First-principles data

r²SCAN on HSE06 geometries run on alpha-Al2O3 (space group R-3c), La on Al's site next to La on Al's site, charge -1, spin 1/2, about C1 symmetry, nucleus: Al with 6 O at 1.80 to 2.06 Å, 3.39 Å from the atom with the most spin finished: ²⁷Al CQ = -11.1 MHz, Voronoi spin population of the atom = 0.006 electrons